Calculated properties

Co3Ni2Si10 (space group C2/m), (100) surface plane, 11.0 Å thick film
functional: r2SCAN meta-GGA
average DOS within approximately ±0.2 eV of the Fermi level: 0.346 states/eV per atom

ordered Si1.5Ge0.5C (space group I-4m2), (100) surface plane, 8.1 Å thick film
functional: DFT (PBEsol)
average DOS within approximately ±0.2 eV of the Fermi level: 0.188 states/eV per atom

ordered Hf0.5Zr0.5Si (space group Pmn21), (100) surface plane, 5.6 Å thick film
functional: r2SCAN meta-GGA
average DOS within approximately ±0.2 eV of the Fermi level: 0.347 states/eV per atom

Fe4Ni (space group I4/m), (110) surface plane, 8.9 Å thick film
functional: r2SCAN meta-GGA
average DOS within approximately ±0.2 eV of the Fermi level: 0.838 states/eV per atom
spin polarization near EF: -68.66 %
largest on-site spin moment: 3.143 μ_B

NbSSe (space group P-3m1), sheet, 2 layers
functional: DFT (PBEsol)
average DOS within approximately ±0.2 eV of the Fermi level: 0.860 states/eV per atom

MoCoSi (space group F-43m), (110) surface, 9.8 Å film
functional: DFT (PBEsol)
remark: doubtful
average DOS within approximately ±0.2 eV of the Fermi level: 0.625 states/eV per atom

WVS4 (space group C2/m), 2D sheet, 1 monolayer
functional: PBE+D3(BJ)
average DOS within approximately ±0.2 eV of the Fermi level: 0.526 states/eV per atom

ordered FeSe0.5Te0.5 (space group Pmmn), (100) surface plane, 7.8 Å thick film
functional: DFT (PBEsol)
average DOS within approximately ±0.2 eV of the Fermi level: 1.113 states/eV per atom
spin polarization near EF: -32.88 %
largest on-site spin moment: 1.272 μ_B

B2 VMn, (110) surface plane, 8.1 Å thick film
functional: DFT-LDA
remark: doubtful
average DOS within approximately ±0.2 eV of the Fermi level: 1.047 states/eV per atom

Fe2CoNi (space group P4/mmm), (110) surface plane, 6.8 Å thick film
functional: DFT-LDA
average DOS within approximately ±0.2 eV of the Fermi level: 1.519 states/eV per atom
spin polarization near EF: -8.03 %
largest on-site spin moment: 2.576 μ_B

MnNiAs (space group F-43m), (110) surface, 8.0 Å film
functional: DFT (PBE)
average DOS within approximately ±0.2 eV of the Fermi level: 0.408 states/eV per atom
spin polarization near EF: 62.18 %
largest on-site spin moment: 3.663 μ_B

In (space group I4/mmm), (100) surface, 16.8 Å film
functional: r2SCAN meta-GGA
average DOS within approximately ±0.2 eV of the Fermi level: 0.378 states/eV per atom